Simulation summary

The (100) surface of Ba2Rh [P42/mnm, #136] (10.7-Å-thick slab) was studied in DFT-HSE06 (remark: doubtful: it includes the strain energy of another functional's geometry), where its surface energy σ equals 0.41 J m⁻².
The (110) surface of V3Ru2 [P4/mmm, #123] (8.4-Å-thick slab) was studied in DFT-PBEsol, where its surface energy σ equals 2.87 J m⁻².
Within DFT-HSE06, the (110) surface of AgCu2Al [P4mm, #99] (4.3-Å-thick slab) (remark: doubtful: it includes the strain energy of another functional's geometry) is found to have a surface energy σ of 1.11 J m⁻².
The (100) surface of TaRuRhGe [I-4m2] (4.0 Å film) was studied in PET-OMat-S (machine-learned potential), where its surface energy σ equals 2.02 J m⁻².
Within DFT-r2SCAN, the (010) surface of Cu2HfS3 [P21/m, #11] (5.5-Å-thick slab) is found to have a surface energy σ of 0.74 J m⁻².
The (101) surface of U2SbN2 [I4/mmm] (7.3 Å film) was studied in DFT-HSE06 (remark: doubtful: it includes the strain energy of another functional's geometry), where its surface energy σ equals 1.05 J m⁻².
The (100) surface of BaPt4Si4 [I4/m, #87] (8.4-Å-thick slab) was studied in optPBE-vdW (remark: doubtful: it includes the strain energy of another functional's geometry), where its surface energy σ equals 1.24 J m⁻².
The (100) surface of Nb2WSi2 [P4/mbm, #127] (13.1-Å-thick slab) was studied in DFT-r2SCAN, where its surface energy σ equals 2.51 J m⁻².
Within DFT (LDA), the (010) surface of IrNi5 [Amm2, #38] (3.8-Å-thick slab) (remark: doubtful: it includes the strain energy of another functional's geometry) is found to have a surface energy σ of 3.43 J m⁻².
Within PET-OMAD-S (machine-learned potential), the (0001) surface of ScPd2In2 [P-3m1, #164] (10.9-Å-thick slab) is found to have a surface energy σ of 1.09 J m⁻².
The (001) surface of La4RhIn [C2/c, #15] (5.6-Å-thick slab) was studied in DFT-PBEsol, where its surface energy σ equals 0.89 J m⁻².
Within DFT-PBEsol, the (110) surface of Ta3W5 [P4/mmm, #123] (6.8-Å-thick slab) is found to have a surface energy σ of 3.40 J m⁻².
The (101) surface of Mg5PdAg4 [P4/mmm] (12.7 Å film) was studied in DFT-HSE06 (remark: doubtful: it includes the strain energy of another functional's geometry), where its surface energy σ equals 1.09 J m⁻².
Within SevenNet-l3i5 (machine-learned potential), the (11-20) surface of KRhTe2 [R3m, #160] (6.1-Å-thick slab) is found to have a surface energy σ of 0.32 J m⁻².
The (110) surface of HfZrMoZn [P4mm, #99] (9.5-Å-thick slab) was studied in r²SCAN+SOC (remark: doubtful: it includes the strain energy of another functional's geometry), where its surface energy σ equals 2.01 J m⁻².
The (100) surface of TaNbWSi6 [Fmm2, #42] (9.2-Å-thick slab) was studied in DFT-HSE06 (remark: doubtful: it includes the strain energy of another functional's geometry), where its surface energy σ equals 2.31 J m⁻².